Calculated properties

When trigonal PbNiTeO6 in P-31c, trigonal is calculated with r2SCAN+U, the cell volume per atom is 11.9 Å3/atom.

We ran r²SCAN on Sc2MgAl in P4/mmm and found that its DOS at E_F is 0.50 per eV per atom.

When monoclinic Y4SnTe4 in C2/m, monoclinic is calculated with r2SCAN+rVV10 (remark: metallic, and in good metals electrons carry most of the heat), the B/G is 1.47, the longitudinal speed of sound is 3.77 km/s, the shear wave velocity is 2.25 km/s, the Debye velocity is 2.49 km/s, the Debye temperature T_D is 233 K and the minimum lattice thermal conductivity is 0.45 W/(m·K).

When tetragonal ZrPd4Zn5 in P4/mmm, tetragonal is calculated with r²SCAN, the cell volume per atom is 14.8 Å3/atom.